DFT results

Q: What does MS-B86bl give for Li3SO4F (space group P-43m)?
A: The formation energy is -1.95 eV per atom.

Q: What does r2SCAN give for InSc2YN4 (space group P4/mmm) (under biaxial strain of +2% in the (001) plane)?
A: The unit-cell edge length a is 4.752 Å, the lattice parameter c is 4.611 Å, the volumetric mass density is 5.576 g/cc, the nearest-neighbor distance averaged over all atoms is 2.305 Å, the shortest In–X distance (X in the first shell) is 2.305 Å and the maximum first-shell In–neighbour separation r_max is 2.376 Å.

Task: estimate the Stillinger-Weber (force field) result for ZnHg3Se2Te2 (space group R3m) (remark: without LO-TO splitting).
Answer: ω_max(Γ) 295 cm^-1

Q: What does HSE06 give for NiPtNb2 (space group Cmmm)?
A: The DOS within ~0.4 eV of EF is 0.498 states/eV per atom.

Task: estimate the PET-OMat-S (machine-learned potential) result for AlZn2PdY4 (space group R-3m).
Answer: shear modulus (VRH average) 28.79 GPa, isotropic Young's modulus in the Voigt–Reuss–Hill (VRH) scheme 75.51 GPa, elastic tensor component C11 110.7 GPa, elastic tensor component C12 51.16 GPa, elastic tensor component C13 38.19 GPa and elastic tensor component C33 124.9 GPa

Task: estimate the HSE06 result for EuInAlGe2 (space group P3m1).
Answer: average volume per atom 24.5 Å³/atom

Q: What does HSE06 give for Sr2CrTaO6 (space group I4/m) (remark: not the ground state)?
A: The largest local magnetic moment (spin contribution) is 2.563 Bohr magnetons.

Q: What does r2SCAN give for LiHfPdIn (space group F-43m)?
A: The electron band mass is 0.84 m_0.

Q: What does MS0 give for AgGaSe2 (space group P-4m2) (+2.4% uniaxial strain along [110])?
A: The energy difference ΔE with respect to the unstrained lattice is 0.571 meV/atom and the applied uniaxial stress (σ > 0 for tension) is 0.686 GPa.

Q: What does TASK give for Ge2TiCl8 (space group C2/m) (remark: doubtful)?
A: The electron band mass is 1.31 m_0.

Task: estimate the LDA (VWN) result for ZnCdMg2O4 (space group R-3m).
Answer: calculated Eg^dir 1.790 eV

Task: estimate the PBEsol result for CuTaHf (space group P4/nmm).
Answer: wavenumber of the lowest-lying optical phonon at the Brillouin zone centre (negative if imaginary) 64.25 cm^-1